At the r2SCAN+rVV10 level, a free-standing rock-salt (Fm-3m) ZnO(110) slab with 16 cation layers (zero adsorbate coverage) (remark: not checked against measurements) shows a surface excess stress parallel to the cell edge of length 3.01 Å (positive values indicate tension) of -2.56 N/m, a surface stress in the in-plane direction orthogonal to the 3.01 Å edge of the surface cell (positive values tensile) of 6.72 N/m and a magnitude of the shear component of the surface stress along the 3.01 Å axis of 0.01 N/m.